[r²SCAN] CaAc2IrO6 in P21/c: mean Bader charge (Ca) = 1.53 e, mean Bader charge (Ac) = 2.27 e, mean Bader charge (Ir) = 1.72 e, mean Bader charge (O) = -1.30 e
[r2SCAN+rVV10] Li2PoBr6 in P-31m, trigonal: mean Bader charge (Li) = 0.91 e, mean Bader charge (Po) = 1.65 e, mean Bader charge (Br) = -0.58 e
[r²SCAN] WNi14Ge in P4/mmm, tetragonal: mean Bader charge (W) = 0.79 e, mean Bader charge (Ni) = -0.07 e, mean Bader charge (Ge) = 0.24 e
[r²SCAN] YPd4P2 in Pnma: mean Bader charge (Y) = 1.85 e, mean Bader charge (Pd) = -0.27 e, mean Bader charge (P) = -0.38 e